Calculated properties

r2SCAN+rVV10 shifted to the HSE06 gap run on ordered HfI₁.₅Br₁.₅ (P6̄2m) finished: long-wavelength index of refraction = 2.95, ε_∞ = 8.71, double refraction at long wavelengths = 1.910, birefringence Δn at 589 nm = 1.550, direct absorption edge (α = 1 μm⁻¹) = 1.05 eV, calculated offset of the absorption onset above the band gap = 0.44 eV
r²SCAN run on Ta₄W₃Ir (Pmmm) finished: color coordinate L* = 81, a* coordinate in CIELAB color space = 1, CIE 1976 b* coordinate = 5, metric chroma C*_ab = 5
HSE06 run on Ba₃In₂(AsO₄)₄ (P2₁/c) finished: calculated E_gap = 4.98 eV
HSE06 run on Sr₄CaMn₂O₆S₂ (P4̄m2) finished: calculated direct band gap = 0.95 eV
r2SCAN+rVV10 run on Rb3U3SnSe8 (R-3m) finished: calculated band gap with SOC = 0.00 eV
HSE06 run on Li6Sn2O7 (P-1) finished: calculated E_gap = 4.64 eV
r²SCAN run on Zr₆AuIn (P4/mmm) finished: Im ε_inter at ħω = 0.5 eV = 68, Im ε_inter at ħω = 0.75 eV = 64, Im ε_inter at ħω = 1 eV = 51, Im ε_inter at ħω = 1.25 eV = 41, Im ε_inter at ħω = 1.5 eV = 33, Im ε_inter at ħω = 2 eV = 17
r2SCAN+rVV10 run on C₆H₁₄N₄O₂ (C2/c) finished: shear elastic modulus = 13.1 GPa, E-modulus = 33.3 GPa, ν = 0.27, density ρ = 1.46 g cm⁻³, incompressibility K = 17.9 GPa, universal anisotropy index (5G_V/G_R + K_V/K_R − 6) = 8.0
r2SCAN+rVV10 shifted to the HSE06 gap run on NH4NO3 (P-421m) finished: direct absorption edge (α = 1 μm⁻¹) = 5.63 eV, calculated offset of the absorption onset above the band gap = 0.45 eV, direct absorption edge (α = 10 μm⁻¹) = 6.85 eV, direct absorption coefficient at 589 nm = 0.00 per μm, ideal solar cell efficiency for a 0.5 μm thick absorber with direct absorption only = 0.0 %
r2SCAN shifted to the HSE06 gap + SOC run on Fr₃Li₂F₅ (Fmm2) finished: long-wavelength index of refraction = 1.57, ε_∞ = 2.47, n at 589 nm = 1.58, double refraction at long wavelengths = 0.004, birefringence Δn at 589 nm = 0.004, Abbe's number = 69
r²SCAN run on Eu3Al2P4 (C2/c) finished: electric field gradient V_zz at Al = 0.43 ×10²¹ V/m², EFG asymmetry (Al) = 0.40, modulus of the aluminum nuclear quadrupole coupling e²Qq/h = 1.51 MHz, highest nuclear quadrupole resonance frequency of aluminum = 0.440 MHz
r2SCAN+rVV10 shifted to the HSE06 gap run on LiCeTe₂ (R3̄m) finished: long-wavelength index of refraction = 2.55, ε_∞ = 6.51, n at 589 nm = 2.78, double refraction at long wavelengths = 0.076, birefringence Δn at 589 nm = 0.111, direct absorption edge (α = 1 μm⁻¹) = 2.23 eV